Computed values

formula; symmetry; method; net magnetic moment μ [Bohr magnetons per atom]; observed
Cu2O4Y; C2/c; r2SCAN meta-GGA; 0.0; -
CoNi8; I4/mmm; r2SCAN meta-GGA; 0.9; -
CdCo4Zr; F-43m; r2SCAN meta-GGA; 1.0; -
Fe3C; P6322; r2SCAN meta-GGA; 1.7; Fe3C (cementite, Pnma): saturation moment per atom 1.2 μB (291 K, average per Fe atom at 18 C)
Zr6Pb3C2O; P63/mcm; r2SCAN meta-GGA; 0.0; -
O5Sr4Zn; P21; r2SCAN meta-GGA; 0.0; -
TiWSn2; P-3m1; r2SCAN meta-GGA; 0.0; -
Ti6Cr6Ge3SiSb2; P31m; r2SCAN meta-GGA; 0.6; -
Zn3MnVN4; Pmn21; r2SCAN meta-GGA; 0.1; -
Al2Ge2Mn3Ti; P-4m2; r2SCAN meta-GGA; 0.0; -
Ge2SSe; P21/m; r2SCAN+rVV10; 0.0; -
Se4Tl2W; Pnma; r2SCAN meta-GGA; 0.0; -
Ge2MnNiTi2; Pmn21; r2SCAN+rVV10; 0.0; -
As2CuLuZn; P3m1; r2SCAN meta-GGA; 0.0; -
C2In; P21/m; r2SCAN+rVV10; 0.0; -
TiMnFeGa; F-43m; r2SCAN+rVV10; 1.1; -
AuTaWTe5; C2/m; r2SCAN+rVV10; 0.0; -
Hf3O; R-3c; DFT (PBEsol); 0.0; -
CuMo2PtS6; P2/m; r2SCAN+rVV10; 0.0; -
CuGaAlPN4; Pc; r2SCAN meta-GGA; 0.0; -
Be13Si3B6C2; P1; r2SCAN meta-GGA; 0.0; -
Mo7NbSi16; P4/mmm; r2SCAN meta-GGA; 0.0; -
Ac2Cu2O5; P42/m; r2SCAN+U; 0.0; -
HfMnN2; Pna21; r2SCAN meta-GGA; 0.0; -